DFT results

Calculations on the H_i-N_i defect pair in Cu in Fm-3m (108-site cell, pair separation 5.07 Å, no common host neighbours, H with 6 and N with 6 Cu neighbours) with DFT (r2SCAN) yield a relaxation volume difference ΔΩ_rel (pair minus sum of isolated defects) of -0.1 Å3, a largest displacement among the host lattice atoms of 0.13 Å, a q_Bader(H) of -0.28 e, a minimum H-Cu distance of 1.82 Å, a q_Bader(N) of -1.20 e and a minimum N-Cu distance of 1.91 Å.